DFT results

Calculations on one added water molecule (whole or as two hydroxyls) in amorphous Ga-Zn oxide (Ga:Zn = 2:1) (charge 0, as a whole molecule, with O bonded to Zn at 2.05 Å) with r²SCAN (remark: a learned potential made the glass) yield a highest harmonic frequency from a partial Hessian of the defect atoms only of 3002 cm-1 and a net Bader charge of that oxygen atom of -1.29 e.